{"compound": "pristine Mo(110)", "system": "C atom (bonded to 3 C and Ru; C-C 1.43 to 1.50 Å, C-Ru 2.16 Å) of intact adsorbed (2,4-dimethylpentadienyl)(ethylcyclopentadienyl)ruthenium, adsorbate coverage of 0.89 per nm²", "method": "r²SCAN ΔSCF on r²SCAN+rVV10 geometries", "remark": "its lab check passed, but had no case like this; partly dissociated, with a bond stretched by over 18%", "C 1s XPS peak position on a Fermi-referenced binding-energy scale calibrated with one measured line [eV]": 284.51}
{"compound": "NH2* → NH* + H* on the Si-terminated NiSi2(111) surface", "method": "optB88-vdW//rev-vdW-DF2", "remark": "not checked against measurements", "ΔE_rxn (species adsorbed separately) [eV]": 0.80}
{"compound": "SiCl4 on β-Si3N4(0001) with 6.0 Si-H and 6.0 NH per nm²", "system": "intact molecule, surface coverage 0.67 nm^-2", "method": "r²SCAN+rVV10", "remark": "not checked against measurements", "adsorbate binding energy E_b (more negative = stronger binding) [eV]": -0.38}
{"compound": "SiCl4 adsorbed on the Si-terminated Mo5Si3(110) surface", "method": "r²SCAN+rVV10//rev-vdW-DF2", "remark": "the same calculation in rev-vdW-DF2 missed its lab check", "adsorption energy ΔE_ads (exothermic negative) [eV]": -0.43, "formation energy referenced to gas-phase HCl, SiH4 and H2 [eV]": -3.75}
{"compound": "clean (100)-oriented TiC surface", "system": "reaction MoO2Cl2 → MoO2Cl* + Cl*, 1.21 nm² periodic slab model", "method": "r²SCAN+rVV10", "remark": "not checked against measurements", "reaction energy with the products still adsorbed, referenced to the separated reactants [eV]": -2.62}
{"compound": "rhombohedral yttrium oxyfluoride", "system": "Sn replacing Y (SnY)", "method": "r²SCAN with HSE06 band edges", "remark": "such peaks were too low in GaN; this method missed its lab check on levels", "peak emission energy E_em for hole capture at charge -1 (if radiative) [eV]": 2.16}
{"compound": "amorphous InGaZnO4 cooled from the melt at 3 K/ps", "system": "O atom (neighbours Ga at 1.79 Å (which has 4 O), Zn at 1.90 Å (4 O), In at 2.15 Å (6 O)), defect-free quenched configuration #5", "method": "LAK ΔSCF on r²SCAN geometries", "remark": "not checked against measurements; a learned potential made the glass", "ΔBE(O 1s) relative to the O mean in the defect-free film [eV]": 0.10}
{"compound": "monoclinic HfO2", "space_group": "P21/c", "system": "W on Hf's site, charge -1, spin 3/2, about C1 symmetry, nucleus: Hf with 7 O at 2.02 to 2.26 Å, 3.35 Å from the atom with the most spin", "method": "r²SCAN on HSE06 geometries", "remark": "hardly checked against measurements for such a metal; the isotropic part lacks core polarization", "Hf-177 isotropic HFCC [MHz]": 4.81, "¹⁷⁷Hf anisotropic hyperfine parameter b (A∥ = a + 2b) [MHz]": -0.22}
{"compound": "an O vacancy near the interface of amorphous HfO2 on amorphous In2O3", "system": "6.5 Å into the amorphous In2O3 from interface 1, total charge 0, reaction: the O vacancy + H2 → 2 H on its cations", "method": "RPBE", "remark": "one path at one site in one model; more than one step, with one saddle converged; not checked against measurements", "activation energy of the reverse reaction [eV]": 0.58}
{"compound": "isolated neutral Mn–Re diatomic system", "system": "lowest state found, referenced to the free atoms", "method": "scalar-relativistic Hartree-Fock", "remark": "not checked against measurements", "E_int at R = 0.7 Å [eV]": 694.0, "E_int at R = 0.8 Å [eV]": 388.8, "E_int at R = 0.9 Å [eV]": 225.9}
{"compound": "α-cristobalite SiO2(101) surface with 4.9 F atoms per nm²", "system": "recoil ejection of O from the surface, O atom 1.42 Å below the topmost atom, with 2 O-Si bonds to the surface, 11.92 eV recoil along the outward surface normal, 1.63 nm² cell, 0 K, single trajectory", "method": "r²SCAN molecular dynamics", "perpendicular kinetic energy E_⊥ of O at 4.61 fs [eV]": 9.98, "perpendicular kinetic energy E_⊥ of O at 10.01 fs [eV]": 5.98, "perpendicular kinetic energy E_⊥ of O at 17.61 fs [eV]": 2.52, "perpendicular kinetic energy E_⊥ of O at 26.79 fs [eV]": 1.48, "perpendicular kinetic energy E_⊥ of O at 41.49 fs [eV]": 0.70, "perpendicular kinetic energy E_⊥ of O at 62.49 fs [eV]": 0.28}
{"compound": "SiH3CH3(ads) on TiSi(210) (Si-term., b < c < a)", "method": "r²SCAN+rVV10//rev-vdW-DF2", "remark": "the same calculation in rev-vdW-DF2 missed its lab check on binding energies", "adsorption free energy in the harmonic approximation at 200 °C and 10 Pa [eV]": 0.01, "adsorption free energy in the harmonic approximation at 300 °C and 10 Pa [eV]": 0.26, "adsorption free energy in the harmonic approximation at 400 °C and 10 Pa [eV]": 0.51}
{"compound": "an isolated pair of neutral Ti and V atoms", "system": "lowest electronic state found, head-on collision, by centre-of-mass energy", "method": "scalar-relativistic MP2", "remark": "not checked against measurements; far from CCSD(T), as second order isn't enough", "distance of closest approach at 1 eV [Å]": 1.355, "distance of closest approach at 3 eV [Å]": 1.331, "distance of closest approach at 10 eV [Å]": 1.244, "distance of closest approach at 30 eV [Å]": 1.099}
{"compound": "RuAl", "space_group": "Pm-3m", "system": "free-standing 0.45 nm thick (100) film, 3 atomic layers, both faces Al-terminated, 300 K, current along [011]", "method": "PBEsol on rescaled r²SCAN geometries", "remark": "not checked against measurements", "width-normalized ballistic conductance at ΔE_F = -0.2 eV [G₀/nm]": 2.27, "width-normalized ballistic conductance at ΔE_F = -0.1 eV [G₀/nm]": 2.61, "width-normalized ballistic conductance at ΔE_F = +0.1 eV [G₀/nm]": 3.66, "width-normalized ballistic conductance at ΔE_F = +0.2 eV [G₀/nm]": 4.46}
{"compound": "MoS2 in the monolayer limit", "system": "one impact of a neutral 5 eV Cl atom, incidence: normal, impact parameters: 1.44 Å and 1.89 Å (two first-layer S atoms), slab temperature: 0 K, depth origin: topmost host atom, positive downward", "method": "r²SCAN molecular dynamics", "remark": "one trajectory, not a mean", "ΔE_pot at 1.3 fs [eV]": -0.27, "ΔE_pot at 13 fs [eV]": -0.43, "ΔE_pot at 24.5 fs [eV]": -0.41, "ΔE_pot at 36.6 fs [eV]": 0.79, "ΔE_pot at 51 fs [eV]": 3.71, "ΔE_pot at 65.5 fs [eV]": 3.36}
{"compound": "(20-23) symmetric tilt grain boundary about the [1-210] axis in hcp Ru", "method": "DFT-r2SCAN", "nearest-neighbour Ru–Ru spacing (minimum) [Å]": 2.28}